Simulation summary

Q: What does r2SCAN-D4//ωB97X-D3(BJ) give for gaseous InBr2 (name: indium dibromide) (remark: not checked against measurements)?
A: The vertical IE is 8.76 eV, the adiabatic ionization potential is 7.93 eV, the E(neutral) − E(anion) with both at the neutral equilibrium geometry is 2.59 eV, the EA_adiab is 3.19 eV and the vertical electron detachment energy of the anion is 3.50 eV.

Task: estimate the r2SCAN-D4//ωB97X-D3(BJ) result for gaseous SbH (name: antimony monohydride) (remark: not checked against measurements).
Answer: vertical IE 8.84 eV, adiabatic ionization potential 8.85 eV, E(neutral) − E(anion) with both at the neutral equilibrium geometry 1.21 eV, EA_adiab 1.23 eV and vertical electron detachment energy of the anion 1.22 eV

Task: estimate the B2GP-PLYP-D3(BJ)//ωB97X-D3(BJ) result for gaseous CF3CH2CF3 (name: 1,1,1,3,3,3-hexafluoropropane).
Answer: vertical IE 13.90 eV and adiabatic ionization potential 12.69 eV

Q: What does B2GP-PLYP-D3(BJ)//ωB97X-D3(BJ) give for gaseous SnFCl2 (name: dichlorofluorotin) (remark: not checked against measurements)?
A: The vertical IE is 10.01 eV, the adiabatic ionization potential is 9.06 eV, the E(neutral) − E(anion) with both at the neutral equilibrium geometry is 3.40 eV, the EA_adiab is 4.15 eV and the vertical electron detachment energy of the anion is 4.61 eV.

Q: What does PBE0-D3(BJ)//ωB97X-D3(BJ) give for gaseous ZrCpH2 (name: (cyclopentadienyl)dihydridozirconium) (remark: not checked against measurements)?
A: The vertical IE is 6.60 eV, the adiabatic ionization potential is 6.23 eV, the E(neutral) − E(anion) with both at the neutral equilibrium geometry is 0.50 eV, the EA_adiab is 0.72 eV and the vertical electron detachment energy of the anion is 0.86 eV.

Q: What does ωB97M-V//ωB97X-D3(BJ) give for gaseous GeH2(CO) (name: carbonyldihydridogermanium) (remark: not checked against measurements)?
A: The vertical IE is 9.04 eV, the adiabatic ionization potential is 8.50 eV, the EA_adiab is 0.56 eV and the vertical electron detachment energy of the anion is 1.27 eV.

Q: What does PBE0-D3(BJ)//ωB97X-D3(BJ) give for gaseous ZnCl2(CO) (name: carbonyldichlorozinc) (remark: not checked against measurements)?
A: The vertical IE is 10.87 eV, the adiabatic ionization potential is 10.43 eV, the E(neutral) − E(anion) with both at the neutral equilibrium geometry is 0.32 eV, the EA_adiab is 1.56 eV and the vertical electron detachment energy of the anion is 2.48 eV.

Task: estimate the ωB97M-V//ωB97X-D3(BJ) result for gaseous SnF2Br2 (name: dibromodifluorotin) (remark: not checked against measurements).
Answer: vertical IE 11.65 eV, adiabatic ionization potential 11.13 eV, E(neutral) − E(anion) with both at the neutral equilibrium geometry 1.43 eV, EA_adiab 2.65 eV and vertical electron detachment energy of the anion 3.78 eV

Q: What does r2SCAN-D4//ωB97X-D3(BJ) give for gaseous Zr(MeCp)2Me (name: methylbis(methylcyclopentadienyl)zirconium) (remark: not checked against measurements)?
A: The vertical IE is 5.60 eV, the adiabatic ionization potential is 5.60 eV and the E(neutral) − E(anion) with both at the neutral equilibrium geometry is 0.04 eV.

Q: What does B2GP-PLYP-D3(BJ)//ωB97X-D3(BJ) give for gaseous CrO2H2 (name: dihydridodioxochromium) (remark: not checked against measurements; the double hybrid and the other functionals disagree; spin-contaminated)?
A: The vertical IE is 14.30 eV, the adiabatic ionization potential with rearrangement of the cation is 9.88 eV, the EA_adiab is 2.23 eV and the vertical electron detachment energy of the anion is 2.53 eV.

Q: What does r2SCAN-D4//ωB97X-D3(BJ) give for gaseous W(CO)4(NCMe) (name: (acetonitrile)tetracarbonyltungsten) (remark: not checked against measurements)?
A: The vertical IE is 7.43 eV, the adiabatic ionization potential is 7.34 eV, the E(neutral) − E(anion) with both at the neutral equilibrium geometry is 1.25 eV, the EA_adiab is 1.49 eV and the vertical electron detachment energy of the anion is 1.60 eV.

Task: estimate the PBE0-D3(BJ)//ωB97X-D3(BJ) result for gaseous GeCl3(NSi2H6) (name: trichloro(disilylamino)germane) (remark: not checked against measurements).
Answer: vertical IE 9.85 eV, adiabatic ionization potential 9.28 eV, E(neutral) − E(anion) with both at the neutral equilibrium geometry 0.33 eV, EA_adiab 1.73 eV and vertical electron detachment energy of the anion 3.54 eV

Task: estimate the B2GP-PLYP-D3(BJ)//ωB97X-D3(BJ) result for gaseous MoBr(CO)3 (name: bromotricarbonylmolybdenum) (remark: not checked against measurements).
Answer: vertical IE 8.82 eV, adiabatic ionization potential 8.45 eV, E(neutral) − E(anion) with both at the neutral equilibrium geometry 3.29 eV, EA_adiab 3.72 eV and vertical electron detachment energy of the anion 4.03 eV

Q: What does CCSD(T)//ωB97X-D3(BJ) give for gaseous Si(O)H(OH) (name: hydrido(hydroxo)oxosilicon) (remark: not checked against measurements)?
A: The vertical IE is 11.12 eV, the adiabatic ionization potential is 10.59 eV, the EA_adiab is 0.52 eV and the vertical electron detachment energy of the anion is 1.55 eV.

Q: What does PBE0-D3(BJ)//ωB97X-D3(BJ) give for gaseous Mo(allyl)3 (name: tris(allyl)molybdenum) (remark: not checked against measurements)?
A: The vertical IE is 6.86 eV, the E(neutral) − E(anion) with both at the neutral equilibrium geometry is 0.98 eV, the EA_adiab is 1.29 eV and the vertical electron detachment energy of the anion is 1.75 eV.

Task: estimate the r2SCAN-D4//ωB97X-D3(BJ) result for gaseous ZnEt(OEt) (name: ethoxo(ethyl)zinc) (remark: not checked against measurements).
Answer: vertical IE 8.82 eV and adiabatic ionization potential 8.61 eV